DFT results

SnTi$_2$ (P6$_3$/mmc), $\mathrm{Y_{Sn}}$ center, 1-in-12 replacement by r2SCAN (remark: doubtful: the average over energy may be far from the value at the Fermi level itself, and can even change the other way) -> density of states within about 0.4 eV of the Fermi level 0.868 states/eV per atom
AlInO$_3$ (Cmc2$_1$) by HSE06+D3(BJ) -> onset of strong absorption (10 per μm) 5.456 eV, reflectance at 589 nm 7.808 %, refractive index at 589 nm 1.776, extinction coefficient at 589 nm 0.000, refractive index at 193 nm 1.999, extinction coefficient at 193 nm 0.303
Co5InAl4 (P4/mmm), (101) surface, 5.6 Å film by HSE06 -> computed band gap 0.0 eV
KSrBi (P63/mmc), (10-10) surface, 10.2 Å film by PBEsol -> computed band gap 0.0 eV
La6CN2O3 (C2/m), F substituting for O (site 1 of 2), 11.1% F by PBEsol -> density of states within about 0.4 eV of the Fermi level 0.274 states/eV per atom
Ga5PAs3Sb (Cm) by PET-OMAD-S+D3(BJ) (machine-learned potential) (remark: without LO-TO splitting) -> top optical phonon 355 cm⁻¹
In$_5$N$_2$P$_2$Sb(100) surface (I$\bar{4}$m2), 5.9 Å thick by vdW-DF3-opt2 -> work function 4.6 eV
NbPt$_3$Ti$_2$(001) surface (Imma), 17.7 Å thick by GAM -> net moment 0.0 μB per atom
B31 NiSi, $\mathrm{Si_{Ni}}^{0}$ center, supercell of 32 atoms by LDA -> density of states within about 0.4 eV of the Fermi level 0.342 states/eV per atom
Ca$_5$MgS$_2$Te$_4$ (C2/m) by HSE06 (remark: doubtful: it includes the strain energy of another functional's geometry) -> energy of mixing from Ca5MgS6 and Ca5MgTe6 in the C2/m structure 50.39 meV/atom
YNiGa (Pnma), neutral Ni-on-Y antisite, 24-atom cell by HISS -> density of states within about 0.4 eV of the Fermi level 0.448 states/eV per atom
SrRh2Sn2 (P4/nmm) by r2SCAN -> density of states within about 0.2 eV of the Fermi level 0.515 states/eV per atom